First-principles data

Compound  Case  Theory  Remark  Isotropic ¹⁷⁷Hf hyperfine coupling a [MHz]  Axial ¹⁷⁷Hf hyperfine coupling b (A∥ = a + 2b) [MHz]
monoclinic HfO₂  defect pair of C substituting for O and F substituting for O, charge 0, spin 1/2, on the O site with 4 Hf at a mean 2.20 Å and the O site with 3 Hf at a mean 2.08 Å, about C1 symmetry, nucleus: Hf with 5 O at 2.07 to 2.17 Å, 1 F at 2.21 Å and 1 C at 2.23 Å, 2.23 Å from the atom with the most spin  HSE06  this charge is never the stable one; the isotropic part lacks core polarization  97.0  12.6